Simulation summary

Formula	Space group	Case	Theory	Remark	Theoretical maximum gap around the Fermi energy [eV]	Theoretical energy gap between occupied and unoccupied states [eV]	measured
double perovskite Rb₂NaInF₆	-	substitutional Li impurity at the Na site, 1/4 substitution	DFT (PBEsol)	-	5.459	5.459	-
Mg2Mo3O8	P63mc	Cd substituting for Mg (6-fold site), 1 in 4	revTPSS	doubtful: a label or description may not fit the structure that was computed	0.780	0.780	-
chalcopyrite magnesium germanium phosphide	-	substitutional Rh impurity at the Mg site, Rh doping level: 25%	HSE06 hybrid DFT	-	0.293	0.000	undoped MgGeP2 (sphalerite, F-43m): band gap = 2.0 eV
rock-salt zinc(II) oxide	Fm-3m	-	HSE06 hybrid DFT	-	2.701	2.701	ZnO (P63mc): band gap = 3.37 eV (300 K)